crystal & space group & method & result \\
\hline
tetragonal ThAs$_{2}$ & - & r2SCAN & mean Bader charge on thorium atoms 1.96 e; mean Bader charge on arsenic atoms -0.98 e \\
AgAuAl intermetallic & Cmcm, #63 & r2SCAN & N(E$_{F}$) with SOC 0.23 per eV per atom \\